Computed values

## an O vacancy with added Cl near the interface of amorphous Al2O3 on amorphous InGaZnO4, 0.6 Å into the amorphous Al2O3 from interface 1
r2SCAN results
remark: one site in one model; shallow levels aren't counted
Fermi-level-independent charge state in the band gap of amorphous InGaZnO4: 1 e

## aluminum on gallium's site with extra hydrogen near the interface of amorphous SiO2 on amorphous InGaZnO4, model 2, in the amorphous InGaZnO4, 4.1 Å away from interface 1
r2SCAN results
remark: one site in one model; shallow levels aren't counted
Fermi-level-independent charge state in the band gap of amorphous InGaZnO4: 1 e

## Si_Ga + H near the interface of amorphous HfO2 on amorphous InGaZnO4, in the amorphous InGaZnO4, 2.8 Å away from interface 1
r2SCAN results
remark: one site in one model; shallow levels aren't counted; includes a wider rearrangement of the stack
Fermi-level-independent charge state in the band gap of amorphous InGaZnO4: 2 e